Computed values

1. CuAu-ordered GaAs₀.₅P₀.₅: r2SCAN+rVV10 bulk modulus B0 82 GPa